First-principles data

Crystal & System & Functional & Remark & Result \\
\hline
clean Si(001)-2×1 & reaction GeH3CH3(g) → GeH2CH3* + H* (dissociative adsorption) at neighbouring atoms of two dimers in one row (bare Si and bare Si), 2.36 nm² cell & r2SCAN+rVV10 & not checked against measurements & adsorption energy before reaction (negative if bound) -0.64 eV; reaction energy (from the separated reactants to the product, at the best site found) -2.32 eV \\
α-cristobalite SiO2(101) with 4.9 single silanols per nm² & etch step (*NH)2(*O)SiF + CH3F(g) → (*NH)(*O)SiF2 + *NH(CH3) (CH3F breaking the Si-N back bond; NH in place of two of the site's O neighbours), 1.63 nm² cell & rev-vdW-DF2//r2SCAN+rVV10 & not checked against measurements & adsorption energy before reaction (negative if bound) -0.44 eV; reaction energy (from the separated reactants to the product) 0.27 eV; reaction energy (from the separated reactants to the product, at the best site found) -0.33 eV \\
Si(001)-2x1:Cl & reaction SiCl2(g) + Cl* → SiCl3* (insertion in a surface bond) at a surface Ge atom next to Si, 2.36 nm² cell & rev-vdW-DF2//r2SCAN+rVV10 & not checked against measurements & adsorption energy before reaction (negative if bound) -0.30 eV; reaction energy (from the separated reactants to the product) -1.66 eV \\